GGA-PBEsol gives HfZr2C3 (P-3m1) (at the lattice parameters of HfTa2C3) a D(E) averaged from about 0.2 eV below to about 0.2 eV above E_F of 0.137 states/eV per atom, a free-carrier plasma energy averaged over all directions of 3.451 eV, an ω_p (basal plane) of 3.437 eV, a Drude plasma energy ħω_p along the c axis of 3.478 eV, a product of resistivity and electron mean free path, averaged over directions of 27.84 10⁻¹⁶ Ω m² and a resistivity–mean free path product in the basal plane of 28.05 10⁻¹⁶ Ω m².
r²SCAN gives half-Heusler LiZnP a lattice parameter a of 5.703 Å, a calculated density of 3.700 g/cc and an average nearest-neighbor distance of 2.469 Å. Experiment gives LiZnP (F-43m) a = 5.77 Å (C1 type).
GGA-PBEsol predicts that stumpflite (PtSb) has a B_0 of 141 GPa.
DFT-LDA gives BeZnSeTe (R3m) (-1% (0001) biaxial strain) a computed minimum direct energy gap of 1.490 eV.